Computed values

Calculations on interstitial O near the interface of amorphous HfO2 on amorphous InGaZn4O7 (0.5 Å into the amorphous InGaZn4O7 from interface 1, bonded to 2 O at charge +2, bonded to 2 Hf + 1 Zn at charge -2) with DFT (r2SCAN) (remark: one site in one model; one charge is only metastable; the glass itself may hold the carrier; the defect moves or rebonds away from this site; its depth differs with its charge; the same calculation in HSE06 missed its lab check) yield a +1/0 CTL referenced to the VBM of amorphous InGaZn$_{4}$O$_{7}$ of -0.31 eV.